Simulation summary

amorphous Ga-Zn-O with Ga:Zn = 2:1, O atom (bonded to 3 Ga; 3.85 Å from the defect) at interstitial H (charge -1; as H on metal; nearest metals Ga at 1.6 Å, Ga at 2.0 Å, Ga at 2.5 Å, Ga at 3.1 Å and Zn at 3.4 Å) / LAK on r²SCAN geometries (remark: such values missed their lab check; a learned potential made the glass; usually not the lowest form at this charge) / quadrupole coupling C_Q of ¹⁷O: 5.42 MHz
amorphous In-Zn-O with In:Zn = 1:5, O atom (bonded to 4 Zn; 3.25 Å from the defect) at an O vacancy (charge 0; the missing O was bonded to 4 Zn; nearest metals Zn at 1.7 Å, Zn at 1.7 Å, Zn at 1.8 Å, Zn at 2.4 Å and Zn at 3.2 Å) / r2SCAN meta-GGA (remark: such values missed their lab check; a learned potential made the glass) / quadrupole coupling C_Q of ¹⁷O: -1.63 MHz / field-gradient asymmetry η: 0.74
amorphous In-Zn-O with In:Zn = 2:1, O atom (bonded to 2 In and 2 Zn; 3.54 Å from the defect) (the lower in coupling of 2 such) at an O vacancy holding two H (charge +2; as one H on metal and a hydroxyl; the missing O was bonded to 4 In; nearest metals In at 2.1 Å, In at 2.3 Å, In at 2.3 Å, In at 2.7 Å and Zn at 3.7 Å) / r2SCAN meta-GGA (remark: such values missed their lab check; a learned potential made the glass) / quadrupole coupling C_Q of ¹⁷O: -2.07 MHz / field-gradient asymmetry η: 0.61
amorphous Ga-Zn-O with Ga:Zn = 5:1, O atom (bonded to 3 Ga; 2.92 Å from the defect) at an O vacancy (charge +2; the missing O was bonded to 2 Ga and 2 Zn; nearest metals Ga at 2.2 Å, Ga at 2.4 Å, Zn at 2.5 Å, Zn at 2.8 Å and Ga at 3.4 Å) / r2SCAN meta-GGA (remark: such values missed their lab check; a learned potential made the glass) / quadrupole coupling C_Q of ¹⁷O: 5.08 MHz / field-gradient asymmetry η: 0.30
amorphous Ga-Zn-O with Ga:Zn = 1:1, O atom (bonded to 2 Ga and 1 Zn; 2.35 Å from the defect) at interstitial H (charge -1; as a hydroxyl; nearest metals Ga at 2.4 Å, Ga at 2.6 Å, Zn at 2.7 Å, Ga at 2.8 Å and Ga at 2.8 Å) / HSE06 on r²SCAN geometries (remark: such values missed their lab check; a learned potential made the glass; metals trap two of the electrons) / quadrupole coupling C_Q of ¹⁷O: 4.54 MHz
amorphous In-Ga-Zn oxide (In:Ga:Zn = 3:1:1), O atom (bonded to 2 In and 1 Ga; 3.52 Å from the defect) at interstitial H (charge -1; as a hydroxyl; nearest metals Zn at 2.3 Å, In at 2.4 Å, In at 2.5 Å, In at 3.0 Å and In at 3.2 Å) / HSE06 on r²SCAN geometries (remark: such values missed their lab check; a learned potential made the glass; it may ionize in a larger cell; metals trap two of the electrons, and in HSE06 such forms are almost never as stable as charge +1) / quadrupole coupling C_Q of ¹⁷O: 4.87 MHz
amorphous InGaZnO₄, O atom (bonded to 1 In, 1 Ga and 1 Zn; 2.62 Å from the defect) at an O vacancy with one H 4.1 Å away (charge -1; as H on metal; the missing O was bonded to 2 Ga and 1 Zn; the metals nearest to the vacant site are In at 2.0 Å, In at 2.1 Å, In at 2.4 Å, Ga at 2.8 Å and Ga at 3.5 Å) / LAK on r²SCAN geometries (remark: such values missed their lab check; a learned potential made the glass; it may ionize in a larger cell; metals trap two of the electrons, and in HSE06 such forms are almost never as stable as charge +1) / quadrupole coupling C_Q of ¹⁷O: 5.79 MHz
amorphous In-Zn-O with In:Zn = 1:1, O atom (bonded to 4 In at 2.11 to 2.27 Å) (the higher in coupling of 2 such), quenched, defect-free, sample ID 6 / r2SCAN meta-GGA (remark: such values missed their lab check; a learned potential made the glass) / quadrupole coupling C_Q of ¹⁷O: 1.94 MHz / field-gradient asymmetry η: 0.62